Computed values

crystal & symmetry & case & method & result \\
\hline
Pt4Cd3Al & I4/mmm & - & PBEsol & minimum optical phonon frequency ω$_{min}$ at the Γ point (imaginary modes negative) 67.38 cm^-1 \\
trigonal In$_{3}$Fe$_{2}$ & No. 164 & biaxial ε$_{∥}$ = -1%, (0001) plane & PBEsol & strain perpendicular to the (0001) plane 0.419 % \\